Calculated properties

Compound; Space group; System; Functional; Work function [eV]
tetragonal Rh2Pt (0 0 1); I4/mmm; 11.5-Å-thick slab; HSE12; 5.3
NpAs; Fm-3m; (001) surface, 11.4 Å film; GGA-PBEsol; 3.8
monoclinic Ti8ZnSb2 (0 0 1); C2/m; 19.1-Å-thick slab; r²SCAN; 3.7
trigonal BaInTeO6 (11-20); P312; 10.9-Å-thick slab; r²SCAN; 7.3